initially bare monoclinic HfO2(-111), after adding 10.7 HF per nm², one impact of a neutral 25 eV Ar atom, perpendicular incidence, aimed 0.1 Å off the highest Hf atom, path 1.08 Å from F (1.5 Å above the top) and 1.79 Å from F (0.9 Å above the top), substrate at 0 K, at maximum force on the projectile | r2SCAN+rVV10 on r2SCAN geometries (remark: not checked against measurements; one trajectory, not a mean) | relative potential energy (reference: substrate at rest, projectile far from the surface): 11.45 eV